[MACE-MPA-0 (machine-learned potential)] LiPSe4Zn in I-4, No. 82: C44 = 13.42 GPa, νH = 0.301, polycrystalline P-wave velocity = 3.084 km s⁻¹, transverse sound velocity vt of the polycrystalline aggregate = 1.644 km s⁻¹, Debye temperature from elastic constants = 184.5 K
[PBEsol] MgNi3S4 in P-43m, No. 215, on the lattice of MnNi3S4: wavenumber of the lowest-lying optical phonon at the Brillouin zone centre (negative if imaginary) = 100.4 cm^-1